Simulation summary

We ran MACE-MPA-0 (machine-learned potential) on the (110) surface of zincblende NbN (thickness t = 6.7 Å) and found that its surface energy γ is 0.97 J m⁻².
When the (11-20) surface of AlCu [#187] (thickness t = 11.0 Å) is calculated with PET-OMAD-S (machine-learned potential), the surface energy γ is 1.23 J m⁻².
We ran PET-OMat-S (machine-learned potential) on the (001) surface of perovskite YCrO<sub>3</sub> (thickness t = 7.8 Å) (remark: not the ground state) and found that its surface energy γ is 1.55 J m⁻².
When the (100) surface of Fe<sub>2</sub>Co<sub>5</sub> [#12] (thickness t = 4.1 Å) is calculated with DFT-PBE (remark: doubtful: it includes the strain energy of another functional's geometry), the surface energy γ is 2.30 J m⁻².